Simulation summary

platinum interstitial in amorphous Ta40W35Si25, inserted into the largest voids, then relaxed, average over sites | r2SCAN meta-GGA (remark: a learned potential made the glass) | Bader charge of Pt (at the easiest hop's saddle): -1.71 e | Bader volume of Pt (at the easiest hop's saddle): 20.7 Å³ | magnetic moment of Pt (at the easiest hop's saddle): 0 μB | distance from Pt to its nearest atom (at the easiest hop's saddle): 2.37 Å
Pt(111), with a quarter layer of O in fcc hollows (2×2), surface Pt atom (bonded to 9 Pt, and to Cl of the adsorbate; 1.2 Å below the adsorbate-free surface's top heavy atom) beside reacted SiMe3Cl (split into C3H9Si (on O) and Cl (on Pt)), coverage 0.94 per nm² | r2SCAN on r2SCAN+rVV10 geometries (remark: other products may be lower) | Bader charge of Pt (ground state): 0.11 e | Bader charge of Pt (with the core hole, counting its charge): 0.13 e